Within HSE06, complex of one oxygen vacancy and 2 hydrogen atoms near the a-SiO2/a-InGaZnO4 interface (depth in a-SiO2 = 5.6 Å, relative to interface 1) (remark: one site in one model; the passivant doesn't stay bonded at the defect) is found to have a total spin moment in charge state +3 of 1 Bohr magnetons and a largest Hirshfeld atomic magnetic moment, on Si, in charge state +3 of 0.70 Bohr magnetons. Within HSE06, a single layer of 2H-MoSe2 in vacuum with two adjacent selenium atoms missing from the same plane (remark: such sites, shapes and spins missed their lab check) is found to have a total spin magnetisation (q = +1) of 1 Bohr magnetons, a total spin magnetisation (q = 0) of 0.0 Bohr magnetons and a total spin magnetisation (q = -1) of 1 Bohr magnetons.